First-principles data

Calculations on a Mo atom (bonded to 1 N at 1.90 Å and 10 Mo at 2.59 to 3.36 Å; bonded to the added N; in the electrode's outer plane) at N on O's site (1.7 Å into the monoclinic HfO2(010) from the electrode's outer plane) in a stack of monoclinic HfO2(010) sandwiched between Mo(110) electrodes with 5.6 additional O atoms/nm² with PBEsol ΔSCF on r²SCAN geometries (remark: atoms' shifts narrowly missed their lab check; one small model of the interface) yield a Mo 3d core-level shift (CLS) referenced to the same atom in the defect-free cell of 0.06 eV, a Mo 3d initial-state shift referenced to the same atom without the defect of -0.03 eV and a final-state component of the Mo 3d CLS vs. the same atom in the defect-free cell of 0.09 eV.